Simulation summary

Mg3Pd12Bi [P4/mmm] / DFT (r2SCAN) / product of resistivity and electron mean free path along the least favourable axis: 22.8 ×10⁻¹⁶ Ω m²
Y4NiAl [P21/m] / DFT (r2SCAN) / product of resistivity and electron mean free path along the least favourable axis: 36.6 ×10⁻¹⁶ Ω m²
NbRhAuZn [P4mm] / DFT (r2SCAN) / product of resistivity and electron mean free path along the least favourable axis: 19.3 ×10⁻¹⁶ Ω m²
Y2MgZn2 [P4/mbm] / DFT (r2SCAN) / product of resistivity and electron mean free path along the least favourable axis: 33.0 ×10⁻¹⁶ Ω m²
NiCu3 [I4/mmm] / DFT (r2SCAN) / product of resistivity and electron mean free path along the least favourable axis: 8.83 ×10⁻¹⁶ Ω m²
Np2N [P-3m1] / DFT (r2SCAN) / product of resistivity and electron mean free path along the least favourable axis: 16.3 ×10⁻¹⁶ Ω m²
Ca6Ag5Bi [Immm] / DFT (r2SCAN) / product of resistivity and electron mean free path along the least favourable axis: 31.3 ×10⁻¹⁶ Ω m²
Ba2Zn4AlGe3 [P-4m2] / DFT (r2SCAN) / product of resistivity and electron mean free path along the least favourable axis: 112 ×10⁻¹⁶ Ω m²